(0001) surface of α-quartz SiO2 bearing 9.7 geminal silanols per nm², with 4.2 HCl per nm² added, recoil ejection of HCl from the surface, kick along the outward normal to the group HCl as a whole, which has no covalent bonds to the surface and whose H lies 0.93 Å below the highest atom, 1.44 nm² cell at 0 K / r²SCAN / H–Cl distance inside the group before the recoil kick: 1.31 angstrom / H-Cl distance at its nearest contact with the surface (before the kick): 2.08 Å / summed Bader atomic charges of the moiety before the momentum kick: -0.05 e / atoms-in-molecules (AIM) charge on the kicked H before the impulse: 0.40 e